{"compound": "Li2AgPO4", "space_group": "I-42m", "method": "DFT-PBEsol", "computed energy band gap [eV]": 2.00}
{"compound": "Sc2RuNi", "space_group": "P4/mmm", "method": "DFT-HSE06", "lowest q = 0 optical phonon frequency ν_opt (minus sign if imaginary) [cm-1]": 144.6}
{"compound": "Sr5Mg3Ge4", "space_group": "P-43m", "method": "DFT-PBEsol", "Voigt–Reuss–Hill shear modulus [GPa]": 13.91, "VRH Young's modulus [GPa]": 36.81, "highest Γ-point phonon frequency of the simulation cell [cm-1]": 205.4, "enthalpy of mixing ΔH_mix from the Fm-3m end members Mg2Ge and Sr2Ge [meV per atom]": 17.89, "Poisson's ratio from the Hill-averaged bulk and shear moduli": 0.323, "speed of sound (longitudinal, polycrystalline) [km/s]": 3.811}
{"compound": "Ti4AuAsC2", "space_group": "P-6m2", "method": "DFT (LDA)", "E_form [eV atom⁻¹]": -0.86}